With BLYP, we obtain for the La3Pd2CuAl3(10-10) surface (space group #189) (thickness t = 18.8 Å) a work function of 1.65 eV. Calculations on a neutral Hf antisite on the Ga site in Hf2WGa2 (space group #127) (relative to the pure elements, supercell of 30 atoms) with PET-MAD-S 1.6 (machine-learned potential) yield a formation energy of 3.66 eV. With optPBE-vdW, we obtain for a neutral S vacancy (site 6 of 8) in TaW2MoS8 (space group P1) (24-atom cell) (remark: doubtful: the average over energy may be far from the value at the Fermi level itself, and can even change the other way) a density of states within about 0.4 eV of the Fermi level of 0.164 states/eV per atom. Calculations on CaSbO4 (space group P-1) with vdW-DF-cx (remark: doubtful) yield a hole mass (harmonic mean over directions) of 7.713 m_e. With r2SCAN+D4, we obtain for the (100) surface of MgCd2Hg2S5 (space group I-4m2) (6.2 Å film) a calculated band gap of 1.51 eV. With DFT-LDA, we obtain for a nanosheet of PdSnS4 (space group #10) (1L) an electron affinity of 5.61 eV. With HSE06 hybrid DFT, we obtain for substitutional Zr on the Bi site (site 2 of 2) in a sheet of ordered Sn0.5Ge0.5Bi2Te4 (1 out of 8) (remark: doubtful) a work function of 4.12 eV. With DFT-LDA, we obtain for the (10-11) surface of AlB2-type TiB2 (space group P6/mmm) (8.1 Å film) a calculated band gap of 0.00 eV. When bulk TiB2 (P6/mmm) is measured, the band gap is 0 eV (a metal, no gap).